Simulation summary

extra H atom at an interstitial site near the amorphous Y$_{2}$O$_{3}$/amorphous SiO$_{2}$ interface, 3.7 Å from interface 1 in a-Y$_{2}$O$_{3}$, bonded to 1 O for q = +1 and to 3 Y for q = -1, E$_{F}$ at the VBM of a-Y$_{2}$O$_{3}$, relative to H$_{2}$ molecules / HSE06 (remark: one site in one model; includes a wider rearrangement of the stack; the H stays a proton, with its electrons on the stack's own atoms; not checked against measurements) / defect formation energy E$_{f}$ for q = 0 1.72 eV
O interstitial near the interfaces of ZrO$_{2}$ on SiO$_{2}$ on Si(001), 0.2 Å into the amorphous SiO2 from interface 3, the second interface of SiO2 with ZrO2, bonded to 1 O + 2 Zr at charge 0, bonded to 2 Zr at charge -2, Fermi level at the VBM of Si, against O2 molecules / HSE06 (remark: one site in one model; the defect moves or rebonds away from this site; not converged with the cell's size; its depth differs with its charge; not checked against measurements) / defect formation energy E$_{f}$ for q = -1 0.70 eV / defect formation energy E$_{f}$ for q = -2 -0.65 eV
Al(CH$_{3}$)$_{2}$_ad on the RhAl(110) facet terminated by both Al and Rh and already bearing PF$_{3}$ at a surface density of 3.0 nm⁻², in-plane cell area 1.01 nm² / rev-vdW-DF2 (remark: this method missed its lab check on clean surfaces) / formation energy (reference species: Al(s), CH$_{4}$(g), H$_{2}$(g)) -0.16 eV / ΔΔE_ads vs. clean surface (positive = weaker binding) -0.04 eV
interstitial O near the interface of HfO2/SiO2 on Si0.75Ge0.25(001) strained to Si, 0.9 Å into the amorphous SiO2 from interface 1, the upper (001) face of Si0.75Ge0.25 against SiO2, bonded to 2 Si at charge 0, bonded to 2 Si at charge -2, Fermi level at the VBM of Si0.75Ge0.25, against O2 molecules / r2SCAN (remark: one site in one model; its rebonding leaves an atom further out short of a bond; the defect moves or rebonds away from this site; not converged with the cell's size; not checked against measurements) / defect formation energy E$_{f}$ for q = 0 -1.74 eV / defect formation energy E$_{f}$ for q = -1 -1.31 eV
interstitial C near the interface of SiO2 on the polar faces of 4H-SiC (model 3), 3.6 Å into the 4H-SiC from interface 2, the C face, (000-1), of 4H-SiC against SiO2, bonded to 1 C + 3 Si at charge +2, bonded to 1 C + 3 Si at charge -2, Fermi level at the VBM of 4H-SiC, against graphite / HSE06 (remark: one site in one model; not checked against measurements) / defect formation energy E$_{f}$ for q = +2 3.60 eV / defect formation energy E$_{f}$ for q = +1 4.42 eV / defect formation energy E$_{f}$ for q = 0 5.93 eV
atomic Ru adsorbed on Al/Ru-terminated RuAl(110) / RPBE//rev-vdW-DF2 (remark: the same calculation in rev-vdW-DF2 missed its lab check) / E$_{form}$ relative to bulk Ru 1.42 eV
Co(CH3N(CH2)CH2CH2N(CH3)CH3) adsorbed on Al/Co-terminated CoAl(110) precovered with 4.4 AlCl per nm², in-plane cell area 0.91 nm² / optB88-vdW//rev-vdW-DF2 (remark: the same calculation in rev-vdW-DF2 missed its lab check on clean surfaces) / energy of formation from Co(s), CH$_{4}$(g), NH$_{3}$(g) and H$_{2}$(g) 4.93 eV / ΔΔE_ads vs. clean surface (positive = weaker binding) -0.21 eV
Zr(CH3)Cp2Cl adsorbed on Al-terminated D023-ZrAl3(110) / optB88-vdW//rev-vdW-DF2 (remark: the same calculation in rev-vdW-DF2 missed its lab check) / energy of formation from Zr(s), CH$_{4}$(g), HCl(g) and H$_{2}$(g) 7.44 eV
oxygen interstitial defect in a-In-Ga-O, In/Ga = 1/5, at a site where it rests at charge 0 as a peroxide ion, with O bonded to Ga at 1.86 Å, Ga at 2.35 Å, and O bonded to Ga at 2.04 Å, Ga at 2.19 Å, In at 2.32 Å, Fermi level at the conduction band minimum, against ½O2 / HISS (remark: a learned potential made the glass; not checked against measurements, and a related check on crystals missed; one site in one model; includes a lasting rearrangement of the glass) / E^f (q = 0) 0.86 eV / E^f (q = -2) -2.82 eV
CH$_{3}$C(CH)OH adsorbate on NiAl(100), Al-terminated / r2SCAN+rVV10//rev-vdW-DF2 (remark: the same calculation in rev-vdW-DF2 missed its lab check; some starts fell apart, so it may be short-lived) / formation energy w.r.t. CH$_{4}$(g) + H$_{2}$O(g) + H$_{2}$(g) 2.25 eV
near-interface V_O in a Hf$_{0.5}$Zr$_{0.5}$O$_{2}$/SiO$_{2}$/Si(001) heterostructure, 0.2 Å into the Si from interface 4, the lower (001) face of Si against SiO2, at a site bonded to 2 Si, Fermi level at the VBM of Si, against O2 molecules / HISS (remark: one site in one model; not checked against measurements) / defect formation energy E$_{f}$ for q = 0 4.89 eV / defect formation energy E$_{f}$ for q = -1 7.85 eV / defect formation energy E$_{f}$ for q = -2 9.53 eV
iPr-amd adsorbed on Al/Cu-terminated θ-CuAl2(101), iPr-amd: N,N'-diisopropylacetamidinate / optB88-vdW//rev-vdW-DF2 (remark: the same calculation in rev-vdW-DF2 missed its lab check) / formation energy w.r.t. CH$_{4}$(g) + NH$_{3}$(g) + H$_{2}$(g) 4.89 eV
interstitial silicon near the interface of SiO$_{2}$ on Si$_{3}$N$_{4}$, 2.4 Å into the amorphous Si3N4 from interface 1, bonded to 2 N + 1 O + 1 Si at charge +2, bonded to 2 N + 1 Si at charge -2, Fermi level at the VBM of amorphous Si3N4, against Si / HISS (remark: one site in one model; includes a wider rearrangement of the stack; not checked against measurements) / defect formation energy E$_{f}$ for q = +1 -0.30 eV
interstitial O in amorphous In-Zn oxide (In:Zn = 2:1), at a site where it rests at charge 0 as a peroxide ion, with O bonded to Zn at 2.02 Å, In at 2.31 Å, and O bonded to In at 2.12 Å, Zn at 2.15 Å, Zn at 2.16 Å, Fermi level at the conduction band minimum, against ½O2 / HISS (remark: a learned potential made the glass; not checked against measurements, and a related check on crystals missed; one site in one model; includes a lasting rearrangement of the glass) / E^f (q = -2) -1.10 eV
IrSi (space group Pnma), $\mathrm{V_{Si}}^{0}$ defect, chemical-potential range limited by precipitation of the pure elements or by vacancies forming spontaneously, without other compounds as competing phases / RPBE on r2SCAN geometries (remark: not checked against measurements) / formation energy under Ir-rich conditions 1.91 eV / formation energy under Si-rich conditions 3.24 eV
RuCl2 on Ru/Si-terminated CsCl-type RuSi(110) precovered with 14.4 Si atoms per square nanometre, slab area 0.97 × 10⁻¹⁴ cm² per cell / rev-vdW-DF2 (remark: this method missed its lab check on clean surfaces; the surface itself rearranges; an adsorbed state may be short-lived) / formation energy (reference species: Ru(s), HCl(g), H$_{2}$(g)) -1.91 eV / ΔΔE_ads vs. clean surface (positive = weaker binding) -0.86 eV
adsorbed CH$_{3}$N(CH$_{3}$)CH$_{2}$C(CH$_{2}$)O on Ni–Si-terminated NiSi(010) (lattice constants ordered b < a < c) / r2SCAN+rVV10//rev-vdW-DF2 (remark: the same calculation in rev-vdW-DF2 missed its lab check) / ΔE$_{f}$ [CH$_{4}$(g)/H$_{2}$O(g)/NH$_{3}$(g)/H$_{2}$(g) reference] 3.76 eV
SiHBr adsorbed on Sc/Si-terminated ScSi(010) (axes c < a < b) / rev-vdW-DF2 (remark: this method missed its lab check; some starts fell apart, so it may be short-lived) / formation energy w.r.t. SiH$_{4}$(g) + HBr(g) + H$_{2}$(g) -1.64 eV
H adatom on Ir(211) at an hfac precoverage of 2.2×10¹⁴ cm⁻², 1.82 nm² cell, hfac: hexafluoroacetylacetonate / RPBE//rev-vdW-DF2 (remark: the same calculation in rev-vdW-DF2 missed its lab check on clean surfaces) / formation energy relative to H$_{2}$(g) -0.39 eV
oxygen interstitial defect in a-In-Zn-O, In/Zn = 5/1, mean over 3 sites with 4 In around the defect's anion, Fermi level at the conduction band minimum, against ½O2 / HSE06 (remark: a learned potential made the glass; not checked against measurements, and a related check on crystals missed) / E^f (q = -2) -0.11 eV
single Rh atom adsorbed on Rh(211) with 15.0 preadsorbed O atoms per nm², in-plane cell area 1.07 nm² / rev-vdW-DF2 (remark: this method missed its lab check on clean surfaces; the surface itself rearranges; the layer rearranges into a higher form than its reference, and a lower one may exist; the search may have missed a lower arrangement of the layer) / E$_{form}$ relative to bulk Rh 0.27 eV / ΔΔE_ads vs. clean surface (positive = weaker binding) -0.14 eV
Ti at an interstitial site near the interface between (001)-oriented silicon and its SiO$_{2}$ overlayer in model 2, 1.0 Å into the Si from interface 1, bonded to 3 O + 1 Si at charge +2, bonded to 3 O + 1 Si at charge -1, Fermi level at the VBM of Si, against hcp Ti / r2SCAN (remark: one site in one model; not converged with the cell's size; not checked against measurements) / defect formation energy E$_{f}$ for q = +2 0.32 eV
O vacancy near the o-HfO$_{2}$(100)/a-SiO$_{2}$ interface, 5.7 Å into the orthorhombic HfO2 from interface 2, at a site bonded to 3 Hf, Fermi level at the VBM of orthorhombic HfO2, against O2 molecules / HSE06 (remark: one site in one model; not checked against measurements) / defect formation energy E$_{f}$ for q = +1 2.55 eV / defect formation energy E$_{f}$ for q = 0 6.63 eV / defect formation energy E$_{f}$ for q = -1 11.98 eV / defect formation energy E$_{f}$ for q = -2 17.27 eV
H_i in the interface region of Al$_{2}$O$_{3}$ on In-terminated InP(001), 1.7 Å into the InP from interface 2, the lower cation-terminated (001) face of InP against Al2O3, bonded to 1 P at charge +1, bonded to 1 P at charge -1, Fermi level at the VBM of InP, against H2 molecules / HSE06 (remark: one site in one model; its depth differs with its charge; not checked against measurements) / defect formation energy E$_{f}$ for q = -1 2.19 eV
Ni(CH2CHCH) adsorbed on Ni-terminated δ-Ni2Si(100) (axes b < a < c) precovered with 8.6 SiCl per nm², 1.05 nm² cell / rev-vdW-DF2 (remark: this method missed its lab check on clean surfaces; the layer rearranges into a higher form than its reference, and a lower one may exist; the layer has a lower arrangement that the search missed) / formation energy (reference species: Ni(s), CH$_{4}$(g), H$_{2}$(g)) 4.14 eV / ΔΔE_ads vs. clean surface (positive = weaker binding) 1.36 eV
interstitial F in amorphous InGaZnO4 (cooled at 270 K/ps), at a site where it rests at charge -1 as a fluoride ion, with F bonded to In at 2.09 Å, In at 2.26 Å, Fermi level at the conduction band minimum, against ½F2 / r2SCAN (remark: a learned potential made the glass; not checked against measurements; one site in one model) / E^f (q = -1) -3.92 eV
SiHI2 adsorbed on Si-terminated Mo5Si3(110) / rev-vdW-DF2 (remark: this method missed its lab check) / formation energy w.r.t. HI(g) + SiH$_{4}$(g) + H$_{2}$(g) -3.26 eV
extra F atom at an interstitial site near the amorphous Al$_{2}$O$_{3}$/amorphous InGaZn$_{4}$O$_{7}$ interface, 5.3 Å into the amorphous Al2O3 from interface 1, bonded to 2 Al at charge +1, bonded to 1 Al at charge -1, Fermi level at the VBM of amorphous InGaZn4O7, against F2 molecules / r2SCAN (remark: one site in one model; its depth differs with its charge; not checked against measurements) / defect formation energy E$_{f}$ for q = -1 -0.81 eV
O vacancy near the interface of amorphous HfO$_{2}$ on single-layer WSe$_{2}$, within amorphous HfO$_{2}$ at 4.6 Å from interface 1, bonded neighbors of site: 4 Hf, E$_{F}$ − E$_{V}$(monolayer WSe$_{2}$) = 0, vs. molecular O$_{2}$ / r2SCAN+rVV10 (remark: one site in one model; not checked against measurements) / defect formation energy E$_{f}$ for q = +1 5.14 eV / defect formation energy E$_{f}$ for q = 0 6.47 eV
an O vacancy near the interface of amorphous ZrO2 on amorphous SiO2, 0.3 Å into the amorphous SiO2 from interface 2, at a site bonded to 1 Si + 2 Zr, Fermi level at the VBM of amorphous ZrO2, against O2 molecules / HISS (remark: one site in one model; not checked against measurements) / defect formation energy E$_{f}$ for q = +1 2.41 eV / defect formation energy E$_{f}$ for q = 0 6.16 eV
CH$_{2}$CHCH$_{2}$ adsorbed on silicon-terminated RhSi(011) with the MnP structure (lattice axes b < a < c) and a precoverage of 15.2 Si per nm², in-plane cell area 1.58 nm² / rev-vdW-DF2 (remark: this method missed its lab check on clean surfaces) / reaction energy of formation from gaseous CH$_{4}$ and gaseous H$_{2}$ 1.94 eV / ΔΔE_ads vs. clean surface (positive = weaker binding) -0.22 eV
CH3CH2O adsorbed on Mo(110) precovered with 1.7 C6H6 per nm², 1.75 nm² cell / optB88-vdW//rev-vdW-DF2 (remark: the same calculation in rev-vdW-DF2 missed its lab check on clean surfaces) / formation energy w.r.t. CH$_{4}$(g) + H$_{2}$O(g) + H$_{2}$(g) -0.15 eV